DFT results

1. CH3CH2I(ads) → CH2CH2I(ads) + H(ads) on Ru(0001) at a CO precoverage of 9.8 nm⁻², in-plane cell area 1.02 nm²: rev-vdW-DF2 (remark: this method missed its lab check on clean surfaces' barriers; only an estimate, as no saddle converged; the clean surface's value is doubtful; further bonds break past the saddle) ETS(covered) − ETS(clean), both relative to the gas phase 1.08 eV